At the CHGNet 0.3.0 (machine-learned potential) level, SnGe2SiO8 (P-1) shows a volume per atom of 9.9 Å³/atom.
At the PBE level, orthorhombic Nb2CN (Cmmm) (Cmmm-ordered) shows a volume per atom of 11.1 Å³/atom.
According to rigid-ion Morse (force field), trigonal SnSi3O8 (P3) has a volume per atom of 18.5 Å³/atom.
At the PBE level, HfMoTiO6 (Imm2) shows a ρ of 7.569 g/cm^3, an average nearest-neighbor distance of 2.121 Å, a cell parameter a of 3.513 Å, a lattice constant b of 4.965 Å, a lattice parameter c of 10.52 Å and an average distance from the Mo site to its 8 nearest neighbors of 2.141 Å.
According to PBEsol, trigonal Al2Mo3TiC2 (P3m1) (uniaxially strained by +2% along [0001], zero transverse strain) has a strain energy of 5.144 meV/atom and a uniaxial normal stress (compression negative) of 6.405 GPa.
At the PBE level, C2Si (P3m1) (-2.4% biaxial strain in the (0001) plane) shows a lowest optical-branch frequency at the BZ center (negative for an imaginary mode) of 226.1 cm^-1, a mean clamped-ion dielectric constant of 7.009, a mean long-wavelength refractive index of 2.647 and a signed birefringence (n_ε − n_ω) of 0.011.
At the PBEsol level, AgCuPdSn (R3m) shows a formation energy of -0.16 eV atom⁻¹.
At the PBE level, Bi4As (I4/mmm) shows a volume per atom of 29.4 Å³/atom.
According to PBE, MgIn2Se4 (Fd-3m) has a ρ of 5.062 g/cm^3, an average nearest-neighbor distance of 2.665 Å, a cell parameter a of 11.44 Å and an average distance from the In site to its 6 nearest neighbors of 2.778 Å.
According to SevenNet-l3i5 (machine-learned potential), Mg3AlGaO6 (R3m) has a bulk modulus K of 150 GPa.
According to LDA, monoclinic Cd3Zn2Mg3Te8 (Pm) has a volume per atom of 30.9 Å³/atom.
According to MACE-MPA-0 (machine-learned potential), trigonal Hf2GeO6 (P-3m1) has a bulk modulus K of 232 GPa.
According to PBEsol, tetragonal SnHfSrBaO6 (P42/mmc) has a formation energy of -2.91 eV atom⁻¹.
As measured, InN (Fm-3m) has a bulk modulus of 163 GPa (rock-salt, high-pressure phase, zero-pressure value, energy-dispersive XRD). According to r2SCAN, rocksalt indium(III) nitride (Fm-3m) has a bulk modulus K of 186 GPa.
According to PBEsol, orthorhombic VTi3O8 (Cmmm) ((100) biaxial strain, ε = -2.4%) has a cell parameter a of 6.519 Å, a lattice constant b of 6.338 Å, a lattice parameter c of 5.688 Å, a ρ of 4.558 g/cm^3, an average nearest-neighbor distance of 1.900 Å and a minimum first-shell coordination distance d_min of Ti of 1.916 Å.
According to PBEsol, MgNi2O4 (Fd-3m) (no spin) has a computed band-gap energy of 0.00 eV.